Calculated properties

Calculations on Mo at the Σ3(112)[1-10] symmetric tilt GB in fcc Ir (substitutional at Ir site, 5.52 solute atoms/nm²) with r²SCAN (remark: the solute's site lies off the boundary plane) yield a shortest Mo-Ir contact of 2.63 Å, a smallest distance between two Mo atoms of 2.72 Å, a Bader charge qB of the Mo impurity of 1.06 e and an additional expansion perpendicular to the boundary plane vs. the clean boundary of 0.03 Å.